DFT results

bare α-quartz SiO$_{2}$(0001) closed by siloxane bridges, etch step (*O)SiF3 + HCl(g) → *OH + SiClF3(g) (HCl breaking the last Si-O back bond; once the site has reacted with 3 HF), 1.44 nm² cell / r²SCAN+rVV10 / Si-Cl distance at the transition state (a bond that the reaction forms): 2.38 Å / O-H distance at the transition state (a bond that the reaction forms): 1.17 Å / chlorine–hydrogen separation in the transition state for the bond that breaks: 1.62 Å / silicon–oxygen separation in the transition state for the bond that breaks: 1.75 Å / lower limit for the imaginary reaction-coordinate frequency of the activated complex: 589 1/cm